formula; case; theory; remark; leaving-group distance d(Ta–N_lg) at the attacked Ta [angstrom]; d(Ta–S) between the attacked atom and the S from the molecule [angstrom]; distance between the S of the molecule and the transferred H [angstrom]; distance between the leaving-group nitrogen and the transferring hydrogen [angstrom]
a-Ta3N5; reaction Ta-N + H2S → Ta-SH + H-N of one molecule with one Ta-N bond, at one 2.09 Å bond picked as typical, with the attacked Ta bonded to 5 N, and the leaving N to 4 Ta at angles of 97°, 99° and 148° to the bond, with the molecule beside it, before it reacts; r2SCAN+rVV10; "a learned potential made the glass; other bonds change too"; 2.14; 2.94; 1.37; 2.25